Simulation summary

formula  space group  case  method  remark  result
Pd2MnTe4  I41/amd  -  PBEsol+DMFT  -  highest long-lived on-site d-electron moment in the paramagnetic (PM) phase 3.265 μ_B; max. instantaneous d moment 3.497 μ_B
Co3GaN  R-3m  -  PBEsol+DMFT  -  highest long-lived on-site d-electron moment in the paramagnetic (PM) phase 0.470 μ_B; max. instantaneous d moment 1.489 μ_B
V₂FePt₆  P6̄2m  -  PBEsol+DMFT  not the ground state  highest long-lived on-site d-electron moment in the paramagnetic (PM) phase 2.368 μ_B; max. instantaneous d moment 2.700 μ_B
CaNi₂P₂O₈  R3̄  Ba at the Ca position, 1 out of 4  PBEsol+DMFT  -  highest long-lived on-site d-electron moment in the paramagnetic (PM) phase 1.876 μ_B; max. instantaneous d moment 1.908 μ_B
CoPd₂Ni₅  R3m  Li at the Ni position (site 3 of 5), 5% Li doping  PBEsol+DMFT  -  highest long-lived on-site d-electron moment in the paramagnetic (PM) phase 1.468 μ_B; max. instantaneous d moment 1.830 μ_B
CoPd5Cu6Sn4  Fmmm  -  PBEsol+DMFT  -  highest long-lived on-site d-electron moment in the paramagnetic (PM) phase 1.139 μ_B; max. instantaneous d moment 1.655 μ_B; quasiparticle mass enhancement factor m*/mb 1.942
Ti₄As₃  I4̄3d  Sc at the Ti position, 1 out of 16  PBEsol+DMFT  -  highest long-lived on-site d-electron moment in the paramagnetic (PM) phase 0.205 μ_B; max. instantaneous d moment 1.662 μ_B
O3-type NaTiS₂  -  (112̄0)-oriented surface, 6.9 Å thin film  PBEsol+DMFT  -  highest long-lived on-site d-electron moment in the paramagnetic (PM) phase 0.589 μ_B; max. instantaneous d moment 1.613 μ_B; quasiparticle mass enhancement factor m*/mb 1.496
wolframite-type ScNbO4  P2/c  Mn substituting for Sc, 1 in 4  PBEsol+DMFT  -  highest long-lived on-site d-electron moment in the paramagnetic (PM) phase 3.880 μ_B; max. instantaneous d moment 3.960 μ_B
K₂MnH₆  Fm3̄m  Bi at the Mn position, 1 out of 4  PBEsol+DMFT  -  highest long-lived on-site d-electron moment in the paramagnetic (PM) phase 3.287 μ_B; max. instantaneous d moment 3.454 μ_B
VTaO₄  P2₁/c  -  PBEsol+DMFT  -  highest long-lived on-site d-electron moment in the paramagnetic (PM) phase 1.945 μ_B; max. instantaneous d moment 2.153 μ_B
BaRuO₃  Imma  -  PBEsol+DMFT  -  highest long-lived on-site d-electron moment in the paramagnetic (PM) phase 1.006 μ_B; max. instantaneous d moment 1.760 μ_B; quasiparticle mass enhancement factor m*/mb 2.146
Ti₃Ta₃C₄Si₂  P3̄m1  neutral Ti on the Ta site (3-fold site), cell size N_atoms = 48  PBEsol+DMFT  -  highest long-lived on-site d-electron moment in the paramagnetic (PM) phase 0.081 μ_B; max. instantaneous d moment 1.562 μ_B
Fe₁₁Si₅  Pm3̄m  Ir at the Si position (site 3 of 3), 1 out of 10  PBEsol+DMFT  -  highest long-lived on-site d-electron moment in the paramagnetic (PM) phase 2.256 μ_B; max. instantaneous d moment 2.564 μ_B
MoZn₃  Pm3̄m  (111)-oriented surface, 4.4 Å thin film  PBEsol+DMFT  -  highest long-lived on-site d-electron moment in the paramagnetic (PM) phase 0.833 μ_B; max. instantaneous d moment 2.017 μ_B; quasiparticle mass enhancement factor m*/mb 1.490
rhombohedral LaCuO₃  -  -  PBEsol+DMFT  -  highest long-lived on-site d-electron moment in the paramagnetic (PM) phase 0.107 μ_B; max. instantaneous d moment 0.941 μ_B